Computed values

SrWO4 (001) (I4_1/a) with a Cu2ZnGeS4 (001) (I-42m) overlayer was studied in r2SCAN+rVV10, where its ideal work of separation (W$_{sep}$) equals 0.67 J/m^2, its minimum interfacial distance equals 2.22 Å and its potential step due to the interface dipole equals 0.63 eV.
Within r2SCAN+rVV10, tetragonal NbP(101)/monoclinic B$_{4}$C(010) (remark: this method failed a lab check: work of separation) is found to have an ideal work of separation (W$_{sep}$) of 3.20 J/m^2.